Task: estimate the r2SCAN+rVV10 result for TiPbO3 [P21/m, #11].
Answer: ΔH_f -2.51 eV atom⁻¹
In experiments on TiPbO3 (macedonite, P4mm), the formation enthalpy is -1198.7 kJ/mol (298.15 K).

Task: estimate the r²SCAN result for ZnPtPdNi [I-4m2, #119].
Answer: cell volume per atom 13.5 Å3/atom

Task: estimate the r²SCAN result for HfY3P4 [Cmmm, #65].
Answer: cell volume per atom 21.4 Å3/atom

Q: What does r²SCAN give for InGa14Bi [Amm2]?
A: The DOS at the Fermi level is 0.40 per eV per atom.